Simulation summary

Tl2TeBr4 in I4/mmm, tetragonal; AFQMC on cohesion (with the RPA's size correction); atomisation energy per atom calculated with AFQMC 2.51 eV/atom; correlation share of E_coh 54.4 %
normal spinel magnesium aluminium oxide; HSE06; calculated band gap E_g 7.21 eV
ZrGa2-type TiAl2; PBEsol+DMFT at 600 K with a fixed double counting; percentage of magnetic-ion-derived states at the poorer edge of the DMFT gap E_g, reported as 0 if E_g is zero or set by a wide band 0.00 %
OsSn in P2_13, cubic, (110) face; r²SCAN (remark: may be polar); specific surface energy 1.19 J/m2
difluorophosphoric anhydride in Pcca, orthorhombic, (102) face; r2SCAN+rVV10; specific surface energy 0.17 J/m2
V2OsC in P63/mmc; r²SCAN; bulk modulus 305 GPa
BaBS3 in P2_1/c, monoclinic; r²SCAN; heat of formation -1.28 eV/atom
Co2CrAl in Fm-3m, cubic; r²SCAN; bulk modulus 216 GPa
Sr2(CN2)Br2 in C2/m, monoclinic; r²SCAN; calculated band gap E_g 4.56 eV
FeCo4 in I4/m, tetragonal; r2SCAN+DMFT at 600 K with a fixed double counting, paramagnetic; DMFT gap in the paramagnetic phase 0.0 eV; max. local √⟨m_z²⟩ (DMFT) 2.58 μ_B; maximum persistent local moment μ_loc (one Cartesian component, paramagnetic DMFT) 2.23 μ_B
MnNiAs in Pnma; r²SCAN; heat of formation -0.40 eV/atom
chromium monogermanide in P2_13, cubic; r2SCAN+DMFT at 600 K with a fixed double counting, paramagnetic; DMFT gap in the paramagnetic phase 0.0 eV; instantaneous local moment (DFT+DMFT) 2.52 μ_B; DMFT local moment m_loc on long timescales 1.48 μ_B